formula	space group	functional	result
TaTlF6	No. 148	r2SCANh	formation enthalpy -3.24 eV/atom
TcScC2	No. 160	r²SCAN	density 6.39 g/cm³; energy relative to competing phases 109 meV per atom; cohesive energy 6.73 eV/atom; electronic density of states at the Fermi level N(EF) 0.08 per eV per atom